Simulation summary

We ran r2SCAN+rVV10 on Ga2TeS2 [I41md] and found that its highest lattice vibrational frequency is 392 cm^-1, its mean phonon frequency is 198 cm^-1, its Debye temperature from the mean phonon frequency is 381 K, its maximum phonon gap is 31 cm^-1, its zero-point energy correction is 36.9 meV per atom and its constant-volume specific heat capacity at 298 K is 0.342 J/g·K. We ran r2SCAN with spin–orbit coupling on electrons as charge carriers in triclinic Ag2W2O7 [P-1] and found that its peak thermoelectric power factor per relaxation time at 300 K is 17 ×10¹⁰ W/(m K² s), its peak thermoelectric power factor per relaxation time at 600 K is 31 ×10¹⁰ W/(m K² s) and its peak thermoelectric power factor per relaxation time at 900 K is 38 ×10¹⁰ W/(m K² s). We ran r2SCAN on η2-CuAl (at a temperature of 600 K) (remark: metallic, and in good metals electrons carry most of the heat; by r2SCAN, their part is 150 W/(m K) at 300 K; the lattice part leaves out scattering by electrons, so may be too high) and found that its κL is 2.5 W/m·K, its isotopically pure lattice thermal conductivity is 2.5 W/m·K, its lattice thermal conductivity κL for 100 nm grains is 1.9 W/m·K, its lattice thermal diffusivity αL is 0.85 mm²/s, its constant-volume volumetric heat capacity ρc_v is 2.95 MJ/(m³ K) and its heat-capacity-weighted phonon–phonon linewidth in per cent of frequency is 5.1. When holes in monoclinic TiAs2O7 [C2/c] is calculated with HSE06 with spin–orbit coupling, the Seebeck coefficient (1e+18 cm⁻³ doping, 900 K) is 801 uV/K, the Seebeck coefficient (1e+19 cm⁻³ doping, 900 K) is 603 uV/K, the Seebeck coefficient (1e+20 cm⁻³ doping, 900 K) is 405 uV/K and the Seebeck coefficient (1e+21 cm⁻³ doping, 900 K) is 210 uV/K. When trigonal MgSiTeO6 [P-31c] is calculated with r2SCAN (remark: without LO-TO splitting), the highest optical phonon frequency at Γ is 833 cm^-1. When monoclinic Co2O(PO4) [C2/c] (at a temperature of 600 K) is calculated with r2SCAN+U, the phonon thermal conductivity along the a axis is 4.0 W/m·K, the b-axis lattice thermal conductivity is 3.7 W/m·K and the lattice thermal conductivity along [001] is 3.2 W/m·K. We ran r2SCAN on BaBi(SeO3)2Cl [Cmc21] and found that its highest polar LO phonon frequency is 826 cm^-1. We ran r2SCAN with spin–orbit coupling on HgBeTe2 [Cm] (remark: The undoped crystal's own electrons and holes change the coefficient by 10 μV/K or more up to 10¹⁸ per cm³ at 900 K, and the second set's often at heavier doping and lower temperature too. Those values hang on the gap, and on giving electrons and holes the same relaxation time. r2SCAN usually makes a gap too narrow. HSE06 gives these bands a gap of 1.37 eV) and found that its σ/τ in the direction of maximum conductivity at zero doping and T = 600 K is 0.00045 ×10¹⁸ per Ω m s, its σ/τ in the direction of maximum conductivity at zero doping and T = 900 K is 0.022 ×10¹⁸ per Ω m s, its second-highest principal conductivity over scattering time at 600 K without doping is 0.00038 ×10¹⁸ per Ω m s, its second-highest principal conductivity over scattering time at 900 K without doping is 0.020 ×10¹⁸ per Ω m s, its undoped conductivity-to-relaxation-time ratio in the third most conductive principal direction at 600 K is 9.5e-05 ×10¹⁸ per Ω m s and its undoped conductivity-to-relaxation-time ratio in the third most conductive principal direction at 900 K is 0.0048 ×10¹⁸ per Ω m s. We ran HSE06 with spin–orbit coupling on electrons as charge carriers in orthorhombic Ti2Sn3O10 [Cmm2] and found that its Seebeck coefficient (1e+18 cm⁻³ doping, 300 K) is -519 uV/K, its Seebeck coefficient (1e+19 cm⁻³ doping, 300 K) is -323 uV/K, its Seebeck coefficient (1e+20 cm⁻³ doping, 300 K) is -141 uV/K and its Seebeck coefficient (1e+21 cm⁻³ doping, 300 K) is -39 uV/K. We ran r2SCAN on monoclinic BaBOF3 [P2_1/c] (at a temperature of 600 K) and found that its single-grain lattice thermal conductivity κl (a axis, 100 nm grain) is 0.83 W/m·K, its lattice thermal conductivity along the b axis within a single 100 nm grain is 0.71 W/m·K and its intragranular κ_lat along the c axis (grain size 100 nm) is 2.2 W/m·K. When tetragonal KPdPS4 [P4_2/mnm] is calculated with r2SCAN+rVV10 and r2SCAN, the vibrational frequency with the highest IR intensity is 582 cm^-1, the intensity of the strongest IR band is 864 km/mol, the summed IR intensity ΣI_IR is 1649 km/mol and the highest polar LO phonon frequency is 605 cm^-1. We ran r2SCAN on orthorhombic Zn2PN3 [Cmc2_1] and found that its first moment of the normalized zinc partial phonon density of states is 187 cm^-1, its first moment of the normalized phosphorus partial phonon density of states is 556 cm^-1 and its first moment of the normalized nitrogen partial phonon density of states is 624 cm^-1. When electrons as charge carriers in tetragonal Ag2HgSiTe4 [I-42m] is calculated with r2SCAN with spin–orbit coupling (remark: The undoped crystal's own electrons and holes change the coefficient by 10 μV/K or more up to 10¹⁹ per cm³ at 600 K and up to 10¹⁹ at 900 K, and the second set's often at heavier doping and lower temperature too. Those values hang on the gap, and on giving electrons and holes the same relaxation time. r2SCAN usually makes a gap too narrow. HSE06 gives these bands a gap of 0.48 eV), the Seebeck coefficient (1e+18 cm⁻³ doping, 300 K) is -135 uV/K, the Seebeck coefficient (1e+19 cm⁻³ doping, 300 K) is -113 uV/K and the Seebeck coefficient (1e+20 cm⁻³ doping, 300 K) is -53 uV/K. When holes in stibnite Sb2S3 is calculated with HSE06 with spin–orbit coupling, the Seebeck coefficient (1e+18 cm⁻³ doping, 600 K) is 636 uV/K, the Seebeck coefficient (1e+19 cm⁻³ doping, 600 K) is 440 uV/K, the Seebeck coefficient (1e+20 cm⁻³ doping, 600 K) is 260 uV/K and the Seebeck coefficient (1e+21 cm⁻³ doping, 600 K) is 117 uV/K. When tetragonal BaLa2ZnO5 [I4/mcm] is calculated with r2SCAN, the vibrational frequency with the highest IR intensity is 164 cm^-1, the intensity of the strongest IR band is 1330 km/mol, the summed IR intensity ΣI_IR is 7388 km/mol and the highest polar LO phonon frequency is 626 cm^-1. We ran r2SCAN+U and HSE06 on rhombohedral Sc2AlMoO6 [R3] and found that its static dielectric constant ε0 is 14.2. When Ba2MgZrS5 [Cmc21] is calculated with r2SCAN+rVV10 and r2SCAN, the maximum longitudinal piezoelectric stress coefficient is 0.52 C m⁻², the highest longitudinal piezoelectric charge constant d is 10.4 pC/N, the largest piezoelectric shear constant d is 10.4 pC/N, the magnitude of the hydrostatic piezoelectric strain constant is 5.3 pC/N, the piezoelectric voltage constant g33 maximized over crystal orientation is 83.7 mV m/N and the highest thickness coupling coefficient k_t² is 3.3 %. When tetragonal Sr2MnTeO6 [I4/m] is calculated with r2SCAN+U, the calculated band gap is 1.69 eV. We ran r2SCAN on monoclinic BaGa2TeO6 [C2/c] and found that its static dielectric constant ε0 is 9.7. When rhombohedral BiZn2SbO6 [R3] is calculated with r2SCAN (remark: signs depend on the cell's orientation), the second-harmonic generation coefficient d33 is 9.37 pm/V, the second-harmonic generation coefficient d31 is 1.21 pm/V, the second-harmonic generation coefficient d11 is -0.13 pm/V and the second-harmonic generation coefficient d22 is 0.12 pm/V. When SrFeP2O7 [P21/c] is calculated with r2SCAN+U, the rms displacement of P along the a axis at 298 K is 0.073 angstrom, the rms displacement of P along the b axis at 298 K is 0.073 angstrom, the root-mean-square displacement of phosphorus along the c axis at 298 K is 0.076 angstrom, the rms displacement of O along the a axis at 298 K is 0.097 angstrom, the rms displacement of O along the b axis at 298 K is 0.096 angstrom and the root-mean-square displacement of oxygen along the c axis at 298 K is 0.101 angstrom. When holes in NaSi [C2/c] is calculated with r2SCAN with spin–orbit coupling, the Seebeck coefficient (1e+18 cm⁻³ doping, 900 K) is 719 uV/K, the Seebeck coefficient (1e+19 cm⁻³ doping, 900 K) is 522 uV/K, the Seebeck coefficient (1e+20 cm⁻³ doping, 900 K) is 325 uV/K and the Seebeck coefficient (1e+21 cm⁻³ doping, 900 K) is 135 uV/K. When Al2TiBr8 [Pnnm] is calculated with r2SCAN+U+rVV10, the net spin moment is 0.00 μ_B/atom. When PaPt5 [F-43m] is calculated with r2SCAN (remark: without LO-TO splitting), the highest optical phonon frequency at Γ is 273 cm^-1.